r2SCAN+rVV10 run on wurtzite-type GaN with beryllium substituted on 25% and silicon on 25% of the cation sites, no applied stress, one quasirandom Ga24Be12Si12N48 supercell, lowest-energy route found for polarity inversion of 48 f.u., path unconstrained finished: V‡ per cation site = 20.14 Å3, axial ratio c/a of the saddle-point configuration = 1.642, theoretical Eg (at the transition state) = 3.0 eV